Task: estimate the DFT-r2SCAN result for planar-constrained hexagonal h-GaN with 25% of the cations replaced by Ca and 12.5% by Nb (stress-free, one quasi-random Ga30Ca12Nb6N48 cell) (remark: not checked against measurements).
Answer: energy difference from the wurtzite phase, E − E_wurtzite 225.5 meV per formula unit

Q: What does DFT-r2SCAN give for zinc blende Al0.75Sc0.25N co-doped with 2.08% Mg and 2.08% Zr on the cation sites (stress-free, one quasi-random Al34Sc12ZrMgN48 cell) (remark: not checked against measurements)?
A: The energy difference from the wurtzite phase, E − E_wurtzite is 110.3 meV per formula unit.

Task: estimate the r²SCAN+rVV10 result for a rocksalt (RS) Al0.67Sc0.33N supercell with substitutional doping of 2.08 Si per 100 cations and 2.08 C per 100 anions (stress-free, one quasi-random Al31Sc16SiCN47 cell) (remark: this method missed its lab check).
Answer: energy difference from the wurtzite phase, E − E_wurtzite 128.8 meV per formula unit

Q: What does HSE06 on r²SCAN+rVV10 geometries give for (Na, Al)-codoped ZnO in the rocksalt structure (8.33% and 8.33% of cation sites, respectively) (stress-free, one quasi-random Zn40Na4Al4O48 cell) (remark: the same calculation in r2SCAN+rVV10 missed its lab check)?
A: The energy difference from the wurtzite phase, E − E_wurtzite is 165.6 meV per formula unit.

Q: What does HSE06 on r²SCAN+rVV10 geometries give for zinc blende GaN co-doped with 16.7% Sr and 16.7% Sn on the cation sites (stress-free, one quasi-random Ga32Sr8Sn8N48 cell) (remark: not checked against measurements)?
A: The energy difference from the wurtzite phase, E − E_wurtzite is 35.0 meV per formula unit.

Task: estimate the DFT-PBEsol result for rock salt GaN with Mg on 6.25% of the cation sites and Mo on 2.08% of the cation sites (stress-free, one quasi-random Ga44Mg3MoN48 cell) (remark: the same calculation in r2SCAN+rVV10 missed its lab check).
Answer: energy difference from the wurtzite phase, E − E_wurtzite 728.3 meV per formula unit

Task: estimate the HSE06 on r²SCAN+rVV10 geometries result for zinc blende GaN co-doped with 4.17% Mg and 2.08% Ta on the cation sites (stress-free, one quasi-random Ga45Mg2TaN48 cell) (remark: not checked against measurements).
Answer: energy difference from the wurtzite phase, E − E_wurtzite 30.9 meV per formula unit

Task: estimate the r²SCAN+rVV10 result for rock salt ZnO with Se on 4.17% of the anion sites (stress-free, Zn48O46Se2 cell) (remark: this method missed its lab check).
Answer: energy difference from the wurtzite phase, E − E_wurtzite 214.8 meV per formula unit

Q: What does r²SCAN+rVV10 give for layered hexagonal (held flat) AlN with Si on 8.33% of the cation sites and C on 8.33% of the anion sites (stress-free, one quasi-random Al44Si4C4N44 cell) (remark: not checked against measurements)?
A: The energy difference from the wurtzite phase, E − E_wurtzite is 272.4 meV per formula unit.

Task: estimate the DFT-PBEsol result for (In, Gd)-codoped AlN in the rocksalt structure (12.5% and 12.5% of cation sites, respectively) (stress-free, one quasi-random Al36In6Gd6N48 cell) (remark: the same calculation in r2SCAN+rVV10 missed its lab check).
Answer: energy difference from the wurtzite phase, E − E_wurtzite 355.7 meV per formula unit

Task: estimate the DFT-r2SCAN result for layered hexagonal AlN (layers constrained to be planar) co-doped with 2.08% Ti on the cation sublattice and 2.08% C on the anion sublattice (stress-free, one quasi-random Al47TiCN47 cell) (remark: not checked against measurements).
Answer: energy difference from the wurtzite phase, E − E_wurtzite 215.8 meV per formula unit

Q: What does DFT-r2SCAN give for (Zn, Hf)-codoped Al0.75Sc0.25N in the rocksalt structure (4.17% and 4.17% of cation sites, respectively) (stress-free, one quasi-random Al32Sc12Hf2Zn2N48 cell) (remark: the same calculation in r2SCAN+rVV10 missed its lab check)?
A: The energy difference from the wurtzite phase, E − E_wurtzite is 193.3 meV per formula unit.

Task: estimate the r²SCAN+rVV10 result for planar-constrained hexagonal h-GaN with 4.17% of the cations replaced by Mg and 4.17% by Ge (stress-free, one quasi-random Ga44Mg2Ge2N48 cell) (remark: not checked against measurements).
Answer: energy difference from the wurtzite phase, E − E_wurtzite 469.0 meV per formula unit

Task: estimate the DFT (LDA) result for layered hexagonal (held flat) AlN with Y on 16.7% of the cation sites, with the dopants confined to every second basal plane (stress-free, Al40Y8N48 cell) (remark: not checked against measurements).
Answer: energy difference from the wurtzite phase, E − E_wurtzite 216.8 meV per formula unit

Q: What does DFT-PBEsol give for layered hexagonal (held flat) Al0.75Sc0.25N with Mg on 4.17% of the cation sites and Si on 4.17% of the cation sites (stress-free, one quasi-random Al32Sc12Si2Mg2N48 cell) (remark: not checked against measurements)?
A: The energy difference from the wurtzite phase, E − E_wurtzite is 78.4 meV per formula unit.

Task: estimate the r²SCAN+rVV10 result for layered hexagonal (held flat) GaN with Sr on 8.33% of the cation sites and Hf on 8.33% of the cation sites (stress-free, one quasi-random Ga40Sr4Hf4N48 cell) (remark: not checked against measurements).
Answer: energy difference from the wurtzite phase, E − E_wurtzite 384.0 meV per formula unit